DFT results

gas-phase reaction Ru(chd)(CO)2 + SiH3NHSiH3 → RuH(N(SiH3)2)(chd)(CO)2, second reactant: a molecular model of an imide bridge; surface modeled: silicon nitride; chd: 1,3-cyclohexadiene | ωB97X-D3(BJ) (remark: the new group bends back onto the metal, which a surface may not allow; a species has a lower, rearranged form; an atom bridges the metal and another atom in the product) | ΔZPVE from reactants to products 0.6 kJ mol⁻¹